DFT results

compound; symmetry; case; functional; remark; result
α-quartz SiO2; P3221; vacancy of Si next to interstitial H, net spin 0 μB at charge -1 and 1 μB at charge -2; r²SCAN; "a lower electronic state was found; one charge is never the lowest (negative U); one vibration describes it poorly; from an extrapolated curve; such values missed their lab check"; S (q = -2, from the q = -1 geometry) 140
zincblende SiGe; F-43m; phosphorus–vacancy complex (P_{Ge}–Va_{Ge}), alloy with ordered site occupancy, spin-only moment 0 μ_B at charge state +1, 1 μ_B at charge state 0, higher-energy metastable configuration at charge state 0; DD-r²SCAN + one-dimensional multiphonon theory with HSE06 coupling; "the same atoms are lower as another defect; such values missed their lab check badly, and real capture can be far faster"; direct multiphonon hole capture cross-section at 300 K, charge state 0 6.2e-14 cm²
InGaAs2; -; struck Ga lattice atom, CuAu-type ordered zincblende, As_4 first-neighbour shell, 144 atoms, T = 0 K, direction [0.32 -1 -0.62] at 23° to the closest bond, passing 1.0 Å from the As atom 2.3 Å ahead, one MD run with a 24.8 eV recoil; r²SCAN; not checked against measurements; excess energy of the relaxed damaged cell over the undamaged cell 5.78 eV
amorphous InGaZnO4 quenched at 270 K/ps; -; "O atom (bonded to 2 In and 1 Ga; 3.38 Å from the defect) at an O vacancy with one H 4.6 Å away (charge +1; as H on metal; the missing O was bonded to 1 In and 3 Zn; the metals nearest to the vacant site are Zn at 1.9 Å, Zn at 2.3 Å, In at 2.6 Å, Zn at 2.9 Å and Ga at 3.2 Å)"; LAK on r²SCAN geometries; "such values missed their lab check; a learned potential made the glass; includes a lasting rearrangement of the glass"; C_Q(¹⁷O) 1.99 MHz